Calculated properties

formula	space group	theory	result
MnZnCaF6	P-31c	r2SCAN+U	elastic constant (C11) 146 GPa; elastic constant (C12) 80.8 GPa; elastic constant (C13) 70.7 GPa; elastic constant (C33) 83.5 GPa; elastic constant (C44) 45.2 GPa; elastic constant (C15) -1.2 GPa
NbLuO4	P2/c	r2SCAN	elastic constant (C46) 1.8 GPa
Cs2U3O14Te2	P-1	r2SCAN	elastic constant (C24) 9.4 GPa; elastic constant (C25) 1.8 GPa; elastic constant (C26) -1.1 GPa; elastic constant (C34) 17.7 GPa; elastic constant (C35) 1.8 GPa; elastic constant (C36) 7.5 GPa
Zn2Rh3Ge	Cmmm	r2SCAN	elastic constant (C44) 89.1 GPa; elastic constant (C55) 93.2 GPa; elastic constant (C66) 74.3 GPa
RbAg3Se2	C2/m	r2SCAN	elastic constant (C46) 6.3 GPa
SrHfZr2N4	R3m	r2SCAN	elastic constant (C11) 404 GPa; elastic constant (C12) 108 GPa; elastic constant (C13) 111 GPa; elastic constant (C33) 402 GPa; elastic constant (C44) 140 GPa; elastic constant (C14) -18.3 GPa
Ti2IrSi2	P4/mbm	r2SCAN	elastic constant (C11) 400 GPa; elastic constant (C12) 148 GPa; elastic constant (C13) 105 GPa; elastic constant (C33) 278 GPa; elastic constant (C44) 127 GPa; elastic constant (C66) 148 GPa
TcBe22	Fd-3m	r2SCAN	elastic constant (C11) 338 GPa; elastic constant (C12) 36.6 GPa; elastic constant (C44) 167 GPa
Sr2Sc2B4O11	P-1	r2SCAN	elastic constant (C24) 32.0 GPa; elastic constant (C25) 7.2 GPa; elastic constant (C26) 11.8 GPa; elastic constant (C34) 19.3 GPa; elastic constant (C35) -6.2 GPa; elastic constant (C36) -4.6 GPa
Sn3GaIn	P21/m	r2SCAN	elastic constant (C11) 51.2 GPa; elastic constant (C12) 32.5 GPa; elastic constant (C13) 37.8 GPa; elastic constant (C22) 64.7 GPa; elastic constant (C23) 29.2 GPa; elastic constant (C33) 45.2 GPa
K3Cu3P2	R-3m	r2SCAN	elastic constant (C11) 49.1 GPa; elastic constant (C12) 13.6 GPa; elastic constant (C13) 22.4 GPa; elastic constant (C33) 58.5 GPa; elastic constant (C44) 17.1 GPa; elastic constant (C14) -11.5 GPa
Mo4W4Ta	I4/mmm	r2SCAN	elastic constant (C11) 506 GPa; elastic constant (C12) 177 GPa; elastic constant (C13) 177 GPa; elastic constant (C33) 504 GPa; elastic constant (C44) 120 GPa; elastic constant (C66) 121 GPa